1. transition state for the gas-phase silylation reaction BBr3 + SiH4 → BBr2SiH3 + HBr, on the singlet potential energy surface: ωB97X-D3(BJ) length of the breaking B–Br bond 2.39 Å, Mayer bond order for the B-Br bond being cleaved 0.58, length of the breaking H–Si bond 1.97 Å, Mayer bond order for the H-Si bond being cleaved 0.18, d(B–Si) of the forming bond 2.10 Å, Mayer's bond order for the nascent boron-silicon bond 0.77
2. exchange reaction BBr3(g) + Si2H6(g) → BHBr2(g) + SiH3SiH2Br(g): ωB97X-D3(BJ) reacting B-Br bond length in reactant 1 1.89 Å, Mayer bond order in reactant 1 of the B–Br bond involved in the reaction 1.38, atomic charge of B in the first reactant from Hirshfeld population analysis 0.09 e, length of the silicon–hydrogen bond that reacts in the second reactant 1.49 Å, Mayer bond index for the Si-H bond that reacts in the second reactant 0.95, Hirshfeld charge of the reacting Si atom in the second reactant 0.2 e
3. the reactant complex of the gas-phase ligand exchange BBr3 + AlCl3 → BBr2Cl + AlBrCl2, singlet: ωB97X-D3(BJ) r_B–Br (bond cleaved in the reaction) 1.96 Å, Mayer bond order for the boron–bromine bond that undergoes cleavage in the reaction 1.10, r_Al–Cl (bond cleaved in the reaction) 2.10 Å, Mayer bond order for the aluminum–chlorine bond that undergoes cleavage in the reaction 1.14, B-Cl internuclear distance for the bond formed in going from reactants to products 3.24 Å, B-Cl MBO (bond formed on reaction) 0.06
4. intermediate in the gas-phase exchange of ligands between BBr3 and AlH3 to give BHBr2 and AlH2Br, singlet state, after bond formation but before bond cleavage: ωB97X-D3(BJ) r_B–Br (bond cleaved in the reaction) 2.16 Å, Mayer bond order for the boron–bromine bond that undergoes cleavage in the reaction 0.69, r_Al–H (bond cleaved in the reaction) 1.79 Å, Mayer bond order for the aluminum–hydrogen bond that undergoes cleavage in the reaction 0.35, B-H internuclear distance for the bond formed in going from reactants to products 1.26 Å, B-H MBO (bond formed on reaction) 0.60
5. the gas-phase protolysis BBr3 + HCOOH → BBr2OCHO + HBr: ωB97X-D3(BJ) reacting B-Br bond length in reactant 1 1.89 Å, Mayer bond order in reactant 1 of the B–Br bond involved in the reaction 1.38, atomic charge of B in the first reactant from Hirshfeld population analysis 0.09 e, length of the hydrogen–oxygen bond that reacts in the second reactant 0.97 Å, Mayer bond index for the H-O bond that reacts in the second reactant 0.95